Simulation summary

We ran r²SCAN on monoclinic Au₂Cu₃Sn (C2/m) (remark: doubtful: the cell and its end members may not have kept one structure) and found that its energy of mixing from Cu5Sn and Au5Sn in the C2/m structure is -27.63 meV/atom.